Q: What does DFT-r2SCAN give for Mn3V3O8 (space group P2/c)?
A: The D_calc is 4.84 g/cm^3, the energy relative to competing phases is 1 meV atom⁻¹ and the cohesive energy per atom is 5.69 eV per atom.

Q: What does DFT-PBEsol give for CoNb2O3 (space group P4/mmm)?
A: The D_calc is 7.11 g/cm^3, the energy relative to competing phases is 265 meV atom⁻¹ and the DOS at EF is 0.49 per eV per atom.